Calculated properties

Mn2TiTe4 in #62 was studied in r2SCAN, where its modulus of rigidity equals 25 GPa and its modulus of elasticity in tension equals 62 GPa.
Within r2SCAN, CeHf3O8 in P-1 is found to have a bulk elastic modulus of 130 GPa.